First-principles data

Ni2GaAl (space group Fm-3m), (110) surface, 6.1 Å film by r²SCAN => surface energy 1.5 J m-2
β-Sn3N4, (0001)-oriented surface, film thickness 6.9 Å by GGA-PBEsol => surface energy 1.4 J m-2
In (space group #64), (001)-oriented surface, film thickness 5.1 Å by DFT-LDA (remark: doubtful: it includes the strain energy of another functional's geometry) => surface energy 0.6 J m-2; vs observed: In (phase not stated): mean surface energy = 0.674 J/m² (high temperature, printed temperature unit doubtful)
CoFe intermetallic (space group #12), (100)-oriented surface, film thickness 8.5 Å by GGA-PBE => surface energy 2.5 J m-2